Computed values

Formula; Space group; System; Functional; Remark; Result
Ag5Sr; P6/mmm; r2SCAN structure; LAK + Boltzmann transport with a constant mean free path; the same calculation in r2SCAN missed its lab check; "single-band carrier concentration at 295 K from the absolute value of the mean R_H 3.73 ×10²² cm⁻³; carrier Hall mobility normalised to a mean free path of 1 nm at 295 K 1.46 cm² V⁻¹ s⁻¹"
Al-substituted polar orthorhombic ZrO2 with Al on 6.25% of cation sites and 1.56% of the O sites vacant to compensate it; -; clamped to the polar phase's (111) plane at 0% biaxial strain, in its own lowest orientation, one quasi-random Zr30Al2O63 cell; LDA; not checked against measurements; calculated VBM–CBM gap (counting any defect levels) 3.60 eV
bare TiN(100) surface; -; reaction AlMe2(OiPr) → AlMe2* + OiPr* (AlMe2(OiPr) = isopropoxodimethylaluminium), 1.16 nm² cell; r2SCAN+rVV10; "not checked against measurements; a structure isn't fully relaxed"; ΔE_rxn (separated reactants → adsorbed products) -1.39 eV
isolated neutral Al–Tl atom pair; -; lowest electronic state found, head-on collision, by centre-of-mass energy; scalar-relativistic CCSD(T); "not checked against measurements; lacks spin-orbit coupling, which matters here"; "r_min at 1 eV 2.027 Å; r_min at 3 eV 1.874 Å; r_min at 10 eV 1.624 Å; r_min at 30 eV 1.354 Å; r_min at 100 eV 1.066 Å"
gaseous Mo(dmae)2; -; name: bis(2-dimethylaminoethoxo)molybdenum; ωB97M-V//ωB97X-D3(BJ); "not checked against measurements; a ground state's spin is unsure"; "vertical ionization energy 5.42 eV; AIE 4.75 eV"
YAl2Si2; P-3m1; r2SCAN structure; r2SCAN + SOC; -; average Fermi velocity 8.03 ×10⁵ m/s
chlorinated monoclinic HfO2(-111), with 2.3 terminal Cl and 6.9 bridging Cl per nm²; -; recoil ejection of Cl from the surface, kick 25° from the outward normal at a random open azimuth to the Cl atom, which has 1 Cl-Hf bond to the surface and is outermost, 1.31 nm² cell at 0 K; HSE06 on r2SCAN geometries; not checked against measurements; unrelaxed removal energy of neutral Cl (all atoms fixed) 5.23 eV
amorphous phase of In-Ga-Zn-O with 1:3:2 cation stoichiometry; -; "O atom (bonded to 1 In, 1 Ga and 2 Zn; to 1 Ga and 2 Zn without the defect; 3.69 Å from the defect) at an O vacancy holding one H (charge -1; as H on metal; the missing O was bonded to 2 Ga and 1 Zn; nearest metals Zn at 1.9 Å, Ga at 2.0 Å, Ga at 2.7 Å, Ga at 3.2 Å and In at 3.4 Å)"; r2SCAN; "such values missed their lab check; a learned potential made the glass; metals trap two of the electrons, and in HSE06 such forms are almost never as stable as charge +1"; "oxygen-17 quadrupolar coupling C_Q 2.04 MHz; electric field gradient asymmetry parameter 0.54"
gas-phase reaction Li(acac) + H2O → Li(OH) + Hacac; -; acac: acetylacetonato; ωB97M(2)//PBE0-D3(BJ); not checked against measurements; ΔH_rxn at 298 K 144.5 kJ/mol
dissociation of aqueous [CeO(H2O)6]²⁺ into [Ce(OH)3(H2O)4]⁺ and H⁺; -; -; r2SCAN-D4/SMD//B3LYP-D4 with no outer waters and a literature proton hydration energy; "the same calculation in ωB97M-V/SMD missed its lab check; the method's mean absolute error on like measurements is 4.0 log units"; −log K_a at 25 °C 2.8
gaseous ReOCl2⁻; -; anion of: dichlorooxorhenium; ωB97M-V//ωB97X-D3(BJ); -; ground state multiplicity M 1
α-quartz SiO2; P3221; Mg on Si's site next to N on O's site, charge 0, spin 1/2, about C1 symmetry, nucleus: N with 1 O at 1.34 Å, 1 Si at 1.79 Å and 1 Mg at 2.10 Å, part of the defect and with the most spin; r2SCAN on HSE06 geometries; in a test radical the isotropic part was over 25% off the all-electron value; "¹⁴N isotropic hyperfine coupling constant 55.2 MHz; ¹⁴N anisotropic hyperfine constant b (A∥ = a + 2b) 38.5 MHz"
single Na atom on free-standing monolayer 1H-WS2 with one S of the top layer substituted by O; -; -; RPBE on r2SCAN+rVV10 geometries; not checked against measurements; "E_b(top→bottom) through the sheet, referenced to the landing site 8.53 eV; through-layer migration barrier for an atom landing on the lower face, relative to its landing site 8.22 eV"
rupture of the silicon–carbon bond of the low-k organosilicate model compound SiF3-CH3 by HF in an aqueous medium; -; 4 further explicit waters, etchant at 1 mol/L, associative path; ωB97M-V/SMD//B3LYP-D4; this method missed its lab check; "ΔE_elec of the reactant complex vs. separated reactants -17.8 kJ/mol; E_elec rel. to isolated reactants (TS1, Si-F formation/H transfer) -12.8 kJ/mol; electronic energy of the intermediate adduct with respect to the isolated reactants -42.2 kJ/mol; electronic energy of the second transition state relative to the separated reactants (Si-O forms, Si-C breaks and 2 H transfers) 86.3 kJ/mol; electronic energy of the post-reaction complex with respect to the separated reactants -135.3 kJ/mol"
gaseous C2F5CN; -; name: pentafluoropropionitrile; ωB97X-D3(BJ); -; "least positive Hirshfeld partial charge among the fluorine atoms -0.06 e; max. Hirshfeld charge on one F atom -0.04 e; least positive Hirshfeld partial charge among the carbon atoms 0.06 e; max. Hirshfeld charge on one C atom 0.21 e; net atomic charge of nitrogen in the Hirshfeld scheme -0.16 e"
amorphous InGaZnO4 with a low mass density of 5.53 g cm⁻³; -; "O atom (neighbours Ga at 1.88 Å (which has 4 O), In at 2.12 Å (5 O), In at 2.18 Å (5 O); 2.89 Å from the defect) at an O vacancy (charge +2; the missing O was bonded to 3 In; nearest metals In at 2.3 Å, In at 2.4 Å, In at 3.0 Å, Ga at 3.5 Å and In at 3.6 Å), 1 eV broadening, energy scale calibrated to ZnO's measured peak"; LAK with a full core hole on r2SCAN geometries; "not checked against measurements; a learned potential made the glass; includes a lasting rearrangement of the glass"; "absolute height of the 1st of 2 peaks in the oxygen K-edge absorption spectrum 0.89 Mb; O K-edge XAS intensity at the top of peak 2 of 2 (as a cross section) 0.67 Mb"